Computed values

At the DFT (LDA) level, orthorhombic Ge2Hf2PTiZr3 [Amm2] (remark: doubtful: it includes the strain energy of another functional's geometry) shows a mixing enthalpy with respect to P-62m Zr3Ti3Ge2P and P-62m Zr3Hf3Ge2P of 6.551 meV atom⁻¹.